Calculated properties

DFT (PBEsol) run on Ca4Ga8Ge3Sn (#139) (remark: doubtful: the cell and its end members may not have kept one structure) finished: energy relative to the composition-weighted average of CaGa2Sn and CaGa2Ge in their P4/mmm forms = 3.023 meV/atom